First-principles data

At the HSE06 level, Cd2SiO4 in I4/mmm shows a computed smallest direct gap of 3.715 eV.